{"compound": "tetragonal Sc₃Al", "space_group": "P4/mmm", "method": "r²SCAN", "density [g/cm³]": 3.00, "energy above competing phases [meV/atom]": 70, "cohesive energy [eV/atom]": 4.14, "states at Fermi level [per eV per atom]": 0.60}
{"compound": "hexagonal Ti₅C₄Bi", "space_group": "P6₃/mmc", "method": "r²SCAN", "density [g/cm³]": 6.68, "cohesive energy [eV/atom]": 6.43, "states at Fermi level [per eV per atom]": 0.41}
{"compound": "trigonal MoBTe₃", "space_group": "P3̄m1", "method": "r2SCAN+D4", "density [g/cm³]": 6.79, "energy above competing phases [meV/atom]": 107}
{"compound": "pyrochlore Lu₂Sn₂O₇", "method": "r²SCAN", "density [g/cm³]": 8.47, "energy above competing phases [meV/atom]": -27, "cohesive energy [eV/atom]": 5.94}
{"compound": "Na4MgGa2SnO8", "space_group": "P2/m", "method": "r2SCAN+rVV10", "density [g/cm³]": 4.90, "energy above competing phases [meV/atom]": 13, "cohesive energy [eV/atom]": 4.57}
{"compound": "rhombohedral Au₃Zn", "space_group": "R3̄m", "method": "r²SCAN", "density [g/cm³]": 16.25, "cohesive energy [eV/atom]": 3.03, "states at Fermi level [per eV per atom]": 0.246}
{"compound": "monoclinic BaNd₂Ir₂H₁₂Te", "space_group": "P2₁/m", "method": "r²SCAN", "density [g/cm³]": 6.93, "energy above competing phases [meV/atom]": 8}
{"compound": "Na3PO4", "space_group": "P-43n", "method": "r²SCAN", "density [g/cm³]": 2.66, "cohesive energy [eV/atom]": 4.57, "observed": "Na3PO4 (P-421c): cohesive energy = 3550.7 kJ/mol (enthalpy of atomisation at 298.15 K)"}